Simulation summary

## HfNbCN [P3m1], (11-20) surface, 6.2 Å film
LDA results
E_vac − EF: 3.6 eV

## BaSr2CaSb2O [No. 107], (100) surface plane, 12.3 Å slab
PBEsol results
E_vac − EF: 2.9 eV